DFT results

Crystal, Space group, observed, Functional, Remark, Result
CaSbF5, "P2_1/c, No. 14", -, r2SCAN, -, high-frequency dielectric constant 2.54; ε_ionic 8.28; refractive index (RI) 1.59; birefringence 0.066; below-gap reflectance 0.053; electronic polarizability αe 8.24 Å³ per formula unit
ZnCdSe2, "Cm, No. 8", -, HSE06, -, high-frequency dielectric constant 6.10; refractive index (RI) 2.47; birefringence 0.017; below-gap reflectance 0.179; electronic polarizability αe 15.2 Å³ per formula unit
YSr2SbO6, "R-3, No. 148", -, HSE06, -, high-frequency dielectric constant 3.56; refractive index (RI) 1.89; birefringence 0.023; below-gap reflectance 0.094; electronic polarizability αe 15.5 Å³ per formula unit
CuCrS2, R3m, -, r2SCAN and PBEsol+U, -, high-frequency dielectric constant 14.4; ε_ionic 2.80; refractive index (RI) 3.79; birefringence 0.144; below-gap reflectance 0.339; electronic polarizability αe 12.7 Å³ per formula unit
CrAlIn2O6, "R3, No. 146", -, HSE06, -, high-frequency dielectric constant 4.17; refractive index (RI) 2.04; birefringence 0.062; below-gap reflectance 0.117; electronic polarizability αe 13.0 Å³ per formula unit
SrSn(PO4)2, C2/m, -, HSE06, -, high-frequency dielectric constant 2.70; refractive index (RI) 1.64; birefringence 0.025; below-gap reflectance 0.059; electronic polarizability αe 13.8 Å³ per formula unit
LaCO, "C2/m, No. 12", -, HSE06, -, high-frequency dielectric constant 4.09; refractive index (RI) 2.02; birefringence 0.134; below-gap reflectance 0.114; electronic polarizability αe 6.28 Å³ per formula unit
PtMgCa2O6, "P2_1/c, No. 14", -, HSE06, -, high-frequency dielectric constant 11.7; refractive index (RI) 3.42; birefringence 0.738; below-gap reflectance 0.300; electronic polarizability αe 21.5 Å³ per formula unit
MgCoGe2O6, P-1, -, r2SCAN+U and HSE06, -, high-frequency dielectric constant 3.38; ε_ionic 4.95; refractive index (RI) 1.84; birefringence 0.040; below-gap reflectance 0.087; electronic polarizability αe 11.6 Å³ per formula unit
Ni2In-type CaF2, -, "CaF2 (Fm-3m): refractive index = 1.43 (typical value), size of the birefringence = 0.0025 (evaporated film, from columnar microstructure, optic axis normal to film); CaF2 (cubic, Fm-3m): zone-centre LO phonon = 482 cm⁻¹ (298 K); CaF2 (fluorite, Fm-3m): electronic permittivity = 2.045", r2SCAN, has imaginary modes, high-frequency dielectric constant 2.41; refractive index (RI) 1.55; birefringence 0.059; below-gap reflectance 0.047; electronic polarizability αe 2.75 Å³ per formula unit; maximum polar LO phonon wavenumber 542 cm^-1
Al2Si2O7, "C2/c, No. 15", "Al2Si2O7 (high-pressure phase): refractive index = 1.757 (at 589 nm, mean index, synthesised above about 100 kbar, possible OH content)", r2SCAN, -, high-frequency dielectric constant 2.71; ε_ionic 3.66; refractive index (RI) 1.65; birefringence 0.014; below-gap reflectance 0.060; electronic polarizability αe 10.0 Å³ per formula unit
TlSCN, Pbcm, -, HSE06, -, high-frequency dielectric constant 4.28; refractive index (RI) 2.07; birefringence 0.231; below-gap reflectance 0.121; electronic polarizability αe 10.8 Å³ per formula unit
Ba3Y2F12, P4/mbm, -, r2SCAN, -, high-frequency dielectric constant 2.40; ε_ionic 10.9; refractive index (RI) 1.55; birefringence 0.002; below-gap reflectance 0.047; electronic polarizability αe 20.3 Å³ per formula unit
La2NiGeO6, P21/c, -, HSE06, -, high-frequency dielectric constant 4.45; refractive index (RI) 2.11; birefringence 0.031; below-gap reflectance 0.127; electronic polarizability αe 15.1 Å³ per formula unit
NbCuCs2Se4, "Fddd, No. 70", -, r2SCAN and r2SCAN+rVV10, -, high-frequency dielectric constant 4.59; ε_ionic 2.18; refractive index (RI) 2.14; birefringence 0.383; below-gap reflectance 0.132; electronic polarizability αe 34.3 Å³ per formula unit
CdZn7Se8, F-43m, -, HSE06, -, high-frequency dielectric constant 6.07; refractive index (RI) 2.46; birefringence 0.000; below-gap reflectance 0.179; electronic polarizability αe 56.3 Å³ per formula unit
BiAg3Y2S6, "C2/m, No. 12", -, HSE06, -, high-frequency dielectric constant 8.28; refractive index (RI) 2.88; birefringence 0.244; below-gap reflectance 0.235; electronic polarizability αe 44.1 Å³ per formula unit
TiAlFeO5, "Cmc2_1, No. 36", -, HSE06, -, high-frequency dielectric constant 4.35; refractive index (RI) 2.08; birefringence 0.119; below-gap reflectance 0.124; electronic polarizability αe 10.9 Å³ per formula unit
W6PCl17, C2, -, r2SCAN+U+rVV10 and PBEsol+U, -, high-frequency dielectric constant 5.02; ε_ionic 1.18; refractive index (RI) 2.24; birefringence 0.402; below-gap reflectance 0.147; electronic polarizability αe 77.3 Å³ per formula unit
Sb2S3, "C2/m, No. 12", "Sb2S3 (amorphous): refractive index = 3.148 (at 633 nm, ellipsometry); Sb2S3 (phase not stated): electronic permittivity = 9.5 (single crystal, along c, 90 K, far-infrared reflectivity); Sb2S3 (stibnite, Pnma): size of the birefringence = 0.37 (single crystal, at 431 nm, difference of two measured principal indices)", r2SCAN and r2SCAN+rVV10, -, high-frequency dielectric constant 9.42; ε_ionic 29.3; refractive index (RI) 3.07; birefringence 1.044; below-gap reflectance 0.259; electronic polarizability αe 22.5 Å³ per formula unit
AuLiI4, "P2_1/c, No. 14", -, HSE06, -, high-frequency dielectric constant 6.75; refractive index (RI) 2.60; birefringence 0.563; below-gap reflectance 0.197; electronic polarizability αe 31.3 Å³ per formula unit
Sr4NF5, "Immm, No. 71", -, r2SCAN, -, high-frequency dielectric constant 2.87; ε_ionic 7.49; refractive index (RI) 1.69; birefringence 0.097; below-gap reflectance 0.066; electronic polarizability αe 16.7 Å³ per formula unit
PuCs2Cl6, "P-3m1, No. 164", "refractive index = 1.728 (at 589 nm, middle principal value)", HSE06, -, high-frequency dielectric constant 2.95; refractive index (RI) 1.72; birefringence 0.044; below-gap reflectance 0.070; electronic polarizability αe 26.6 Å³ per formula unit
PtCs2F6, "P-3m1, No. 164", "refractive index = 1.573 (single crystal, middle principal value)", r2SCAN, -, high-frequency dielectric constant 2.45; ε_ionic 3.24; refractive index (RI) 1.57; birefringence 0.036; below-gap reflectance 0.049; electronic polarizability αe 13.1 Å³ per formula unit
CuGeO3, "R-3, No. 148", "CuGeO3 (Pmma): electronic permittivity = 3 (along y, axis labelled y in source)", HSE06, -, high-frequency dielectric constant 2.67; refractive index (RI) 1.63; birefringence 0.032; below-gap reflectance 0.058; electronic polarizability αe 7.26 Å³ per formula unit
ZrBa4O6, "R-3c, No. 167", -, r2SCAN, -, high-frequency dielectric constant 4.06; ε_ionic 21.9; refractive index (RI) 2.01; birefringence 0.053; below-gap reflectance 0.113; electronic polarizability αe 24.4 Å³ per formula unit
La2(CN2)3, C2/m, -, HSE06, -, high-frequency dielectric constant 3.97; refractive index (RI) 1.99; birefringence 0.631; below-gap reflectance 0.110; electronic polarizability αe 19.6 Å³ per formula unit
CuSi2P3, "Cc, No. 9", -, r2SCAN, -, high-frequency dielectric constant 12.7; ε_ionic 1.38; refractive index (RI) 3.56; birefringence 0.138; below-gap reflectance 0.315; electronic polarizability αe 20.3 Å³ per formula unit
HfSrN2, "P4/nmm, No. 129", -, HSE06, -, high-frequency dielectric constant 5.59; refractive index (RI) 2.36; birefringence 0.042; below-gap reflectance 0.164; electronic polarizability αe 9.62 Å³ per formula unit
Ag8OF6, "R-3, No. 148", -, HSE06, -, high-frequency dielectric constant 4.57; refractive index (RI) 2.14; birefringence 0.109; below-gap reflectance 0.131; electronic polarizability αe 29.1 Å³ per formula unit
MgSb2F12, P-1, -, r2SCAN and r2SCAN+rVV10, -, high-frequency dielectric constant 2.11; ε_ionic 2.29; refractive index (RI) 1.45; birefringence 0.005; below-gap reflectance 0.034; electronic polarizability αe 12.3 Å³ per formula unit
InGdO3, "Pnma, No. 62", -, HSE06, -, high-frequency dielectric constant 4.15; refractive index (RI) 2.04; birefringence 0.044; below-gap reflectance 0.117; electronic polarizability αe 8.07 Å³ per formula unit